DFT results

| crystal | symmetry | case | theory | result | experiment |
|---|---|---|---|---|---|
| LiWIr2 | Fm-3m | - | r2SCAN meta-GGA | net moment 0.2 μB per atom | - |
| cubic strontium disilicide | - | - | DFT (PBE) | density 3.38 g/cm³; energy above competing phases -26 meV/atom; cohesive energy 3.94 eV/atom; states at Fermi level 0.206 per eV per atom | density 3.45 g/cm³ (cubic, about 1.5 wt% Ca impurity, X-ray density) |
| triclinic Li5Mn3F12 | P-1 | element: Li | r²SCAN+U | energy above rivals once emptied of Li 18 meV per atom | - |
| tetragonal TlAgI2 | I4/mcm | - | HSE06+D3 | calculated least direct gap 1.86 eV; density 7.43 g/cm³; energy above competing phases -8 meV/atom | - |